Calculated properties

rhombohedral RbEuO2 [R-3m]; r2SCAN; effective valence band density of states (300 K) 1.2e+20 cm⁻³; energy offset ΔE to the next same-spin valence band 0.00 eV; energy distance to the opposite-spin VBM 1.43 eV
hexagonal Ba5Mn3O12Cl [P6_3/m]; r2SCAN+U; effective valence band density of states (300 K) 3.9e+20 cm⁻³; energy offset ΔE to the next same-spin valence band 0.00 eV; energy distance to the opposite-spin VBM 0.03 eV
triclinic CsK2TiBr6 [P1]; r2SCAN+U+rVV10; effective valence band density of states (300 K) 5.2e+20 cm⁻³; energy offset ΔE to the next same-spin valence band 1.01 eV; energy distance to the opposite-spin VBM 1.07 eV
rhombohedral Tl6CoCl8 [R-3m]; r2SCAN+U+rVV10; effective valence band density of states (300 K) 1.6e+19 cm⁻³; energy offset ΔE to the next same-spin valence band 0.00 eV; energy distance to the opposite-spin VBM 0.11 eV
KTiBr3 [P1]; r2SCAN+U+rVV10; effective valence band density of states (300 K) 1.2e+21 cm⁻³; energy offset ΔE to the next same-spin valence band 0.00 eV; energy distance to the opposite-spin VBM 0.00 eV
monoclinic ZnMnCr2F8 [C2/m]; r2SCAN+U; effective valence band density of states (300 K) 3.4e+21 cm⁻³; energy offset ΔE to the next same-spin valence band 0.01 eV; energy distance to the opposite-spin VBM 1.90 eV
EuInBr3 [Cmcm]; r2SCAN+rVV10; effective valence band density of states (300 K) 3.2e+21 cm⁻³; energy offset ΔE to the next same-spin valence band 0.00 eV; energy distance to the opposite-spin VBM 2.43 eV
SrPuCl6 [R-3]; r2SCAN+rVV10; effective valence band density of states (300 K) 1.7e+20 cm⁻³; energy offset ΔE to the next same-spin valence band 0.15 eV; energy distance to the opposite-spin VBM 0.69 eV
tetragonal Rb2RhCl2F4 [I4/mmm]; r2SCAN; effective valence band density of states (300 K) 2e+20 cm⁻³; energy offset ΔE to the next same-spin valence band 0.00 eV; energy distance to the opposite-spin VBM 0.22 eV
orthorhombic Li2TlCrF8 [Cmmm]; r2SCAN+U; effective valence band density of states (300 K) 9.2e+20 cm⁻³; energy offset ΔE to the next same-spin valence band 0.00 eV; energy distance to the opposite-spin VBM 1.89 eV
AgSn4(PO4)6 [P-1]; r2SCAN; effective valence band density of states (300 K) 2.2e+20 cm⁻³; energy offset ΔE to the next same-spin valence band 0.01 eV; energy distance to the opposite-spin VBM 0.08 eV
AgInCr4S8 thiospinel; r2SCAN; effective valence band density of states (300 K) 9.9e+20 cm⁻³; energy offset ΔE to the next same-spin valence band 0.00 eV; energy distance to the opposite-spin VBM 0.04 eV